First-principles data

Calculations on rhombohedral BBe2HO3 (R-3c) (-3% equibiaxial strain in (0001)) with HSE06+BSE yield an E_b^exc of the direct-exciton ground state of 1.410 eV, a lowest dipole-allowed exciton energy of 6.473 eV and a refractive index n at 589 nm with electron-hole interaction of 1.666. Measurements on GeO2 (phase not stated) find a refractive index of 2.016 (at 589 nm, cation coordination 6, mean if anisotropic). With HSE06+BSE, we obtain for beta-cristobalite-type GeO2 (I-42d) an E_b^exc of the direct-exciton ground state of 1.325 eV, a lowest dipole-allowed exciton energy of 4.644 eV and a refractive index n at 589 nm with electron-hole interaction of 1.693.